| Formula | Space group | Case | Functional | Remark | Result |
|---|---|---|---|---|---|
| rhombohedral ordered AlAs₀.₅Sb₀.₅ | R3m | -4.5% uniaxial deformation along [0001], cell otherwise fixed | DFT-PBEsol | - | energy relative to the unstrained structure 20.74 meV per atom; tension-positive uniaxial stress -5.710 GPa |
| trigonal BiSb₂Te₃ | P3m1 | - | PBE+D3(BJ) | - | lattice parameter a 4.334 Å; lattice constant c 23.59 Å; ρ 7.231 g/cc; ⟨d_NN⟩ 3.049 Å |
| CoNiSi4 | P4/mmm | +1.5% biaxial strain in the (001) plane | CHGNet 0.3.0 (machine-learned potential) | - | energy relative to the unstrained structure 1.716 meV per atom; average in-plane normal stress (+ tensile, − compressive) 0.645 GPa |
| Ca2PbHf3O9 | P4/mmm | - | MACE-MPA-0 (machine-learned potential) | - | ΔE_f -3.2 eV per atom |
| rhombohedral Zn₂ScAl₃O₈ | R-3m | biaxial ε_∥ = -0.8%, (0001) plane | CHGNet 0.3.0 (machine-learned potential) | - | energy relative to the unstrained structure 1.127 meV per atom; average in-plane normal stress (+ tensile, − compressive) -2.246 GPa |
| tetragonal YScAlN₃ | I4mm | at 12 GPa | DFT-PBE | - | calculated lowest direct bandgap 0.411 eV |
| tetragonal SnBi | I-4m2 | biaxial ε_∥ = +2.4%, (100) plane | DFT (r2SCAN) | - | lowest optical phonon frequency at Γ (imaginary shown as negative) 44.10 cm⁻¹ |
| orthorhombic SnGeSSe | Pmc2₁ | - | HSE06@PBE | - | calculated lowest direct bandgap 1.379 eV |
| rhombohedral Co₃NiSi₄ | R3 | - | DFT (LDA) | - | electronic DOS in a window of about ±0.2 eV centered on the Fermi energy 0.397 states/eV per atom |
| orthorhombic AlTaO₄ | Cmc2₁ | - | DFT-PBE | - | ΔE_f -2.7 eV per atom |
| Bi₂Se₂Te | - | 2D sheet, -1% in-plane biaxial strain | HSE06@PBE | - | calculated VBM–CBM gap 1.7 eV |
| monoclinic HfZrGe₂O₈ | Cm | - | DFT-PBE | doubtful | hole effective mass (harmonic mean over directions) 4.648 mₑ |